Computed values

crystal; case; theory; remark; largest Mo-Cl bond length inside the adsorbate [Å]
Mo((CH3)3CN)2Cl2 adsorbed on Mo(110) precovered with 9.1 NH per nm²; 1.75 nm² cell; rev-vdW-DF2; "the layer rearranges into a higher form than its reference, and a lower one may exist; the layer has a lower arrangement that the search missed"; 2.68